Computed values

Compound & Space group & Case & Functional & Nearest-neighbour Li–Sb distance, charge state -2 [Å] & Li off-site displacement, q = -2 [Å] \\
\hline
zinc blende InSb & F-43m & substitutional Li on the In site (Li$_{\mathrm{In}}$) & HSE & 2.62 & 0.22 \\